Calculated properties

compound	case	method	remark	result
hydroxylated monoclinic HfO2(001), with 7.6 bridging OH per nm²	surface O atom (bonded to H and 2 Hf, and to Hf of the adsorbate; donating an H bond to O; 0.5 Å below the adsorbate-free surface's top heavy atom) beside intact adsorbed HfCl4, coverage 0.95 per nm²	r2SCAN+rVV10	partly dissociated, with a bond stretched by over 18%	bond length O-H 0.98 Å; shortest bond length O-Hf 2.21 Å; longest bond length O-Hf 2.30 Å; bond length O-Hf (to the adsorbate) 2.47 Å; hydrogen-bond length from H to its acceptor (donated to O) 1.96 Å
hydroxylated (0001) surface of wurtzite ZnO with 5.6 bridging OH groups per nm²	surface O atom (bonded to H and 2 Zn; accepting an H bond from O; 0.3 Å above the adsorbate-free surface's top heavy atom) beside intact adsorbed SiH2Cl2, surface coverage 0.92 nm⁻²	r2SCAN+rVV10	the slab has an unscreened polarization field; at best metastable, as a reacted form is lower; a bond of the surface opens	bond length O-H 0.96 Å; shortest bond length O-Zn 2.03 Å; longest bond length O-Zn 2.25 Å; hydrogen-bond length from H to its acceptor (accepted from O) 1.57 Å
hydroxylated α-cristobalite SiO2(101) (single silanols, 4.9 OH/nm²)	surface O atom (bonded to H and Si, and to Al of the adsorbate; level with the adsorbate-free surface's top heavy atom) beside the adsorbed product of the step O-AlMe(OiPr)* → O-AlHMe* + Me2C=O (earlier: AlMe2(OiPr) monomer binds at O-H and loses Me as CH4), surface coverage 0.61 nm⁻²	r2SCAN+rVV10	the product may have lower forms	bond length O-H 0.97 Å; bond length O-Si 1.69 Å; bond length O-Al (to the adsorbate) 1.99 Å